compound  space group  functional  remark  top optical phonon [cm⁻¹]
BaCaSe₂  P6₃/mmc  DFT (LDA)  without LO-TO splitting  253
LaMgNi₂  R3̄m  hybrid DFT (HSE06)  without LO-TO splitting  308